When USc₃Li₄Se₈ in R-3m is calculated with r2SCAN, the mean Bader charge (Li) is 0.91 e, the mean Bader charge (Sc) is 1.79 e, the mean Bader charge (U) is 1.86 e and the mean Bader charge (Se) is -1.36 e.

When Mg₃Se₂S in Cc is calculated with r2SCAN+rVV10, the mean Bader charge (Mg) is 1.66 e, the mean Bader charge (Se) is -1.65 e and the mean Bader charge (S) is -1.69 e.

We ran r2SCAN on Ba2AuIn4Ga3 in P-4m2 and found that its mean Bader charge (Ba) is 1.26 e, its mean Bader charge (Au) is -1.00 e, its mean Bader charge (In) is -0.06 e and its mean Bader charge (Ga) is -0.43 e.

We ran r2SCAN+rVV10 on TbNaSe₂ in R-3m and found that its mean Bader charge (Na) is 0.86 e, its mean Bader charge (Tb) is 1.88 e and its mean Bader charge (Se) is -1.37 e.

We ran r2SCAN+rVV10 on BiAu₂Cs₄As in Amm2 and found that its mean Bader charge (Cs) is 0.71 e, its mean Bader charge (Au) is -0.63 e, its mean Bader charge (Bi) is -0.72 e and its mean Bader charge (As) is -0.85 e.

We ran r2SCAN on Ba2PtAuZn in P21/m and found that its mean Bader charge (Ba) is 1.18 e, its mean Bader charge (Pt) is -1.23 e, its mean Bader charge (Au) is -1.29 e and its mean Bader charge (Zn) is 0.15 e.

We ran r2SCAN on Sr5Ge2 in C2/c and found that its mean Bader charge (Sr) is 1.18 e and its mean Bader charge (Ge) is -2.57 e.

We ran r2SCAN on Zn₇Au₃Ag₂ in P2/m and found that its mean Bader charge (Ag) is -0.07 e, its mean Bader charge (Au) is -0.62 e and its mean Bader charge (Zn) is 0.28 e.

When V4MoSn in Cmmm is calculated with r2SCAN, the mean Bader charge (V) is 0.36 e, the mean Bader charge (Mo) is -0.64 e and the mean Bader charge (Sn) is -0.81 e.

When La₄P₃Te in P6₃/mmc is calculated with r2SCAN+rVV10, the mean Bader charge (La) is 1.65 e, the mean Bader charge (P) is -1.78 e and the mean Bader charge (Te) is -1.28 e.

We ran r2SCAN+rVV10 on C₂H₆O₆P₂Pu in P2₁/c and found that its mean Bader charge (Pu) is 2.66 e, its mean Bader charge (H) is 0.06 e, its mean Bader charge (C) is -0.75 e, its mean Bader charge (P) is 3.69 e and its mean Bader charge (O) is -1.49 e.

We ran r2SCAN+rVV10 on MnSrSb₂ in P4/nmm and found that its mean Bader charge (Sr) is 1.40 e, its mean Bader charge (Mn) is 0.62 e and its mean Bader charge (Sb) is -1.01 e.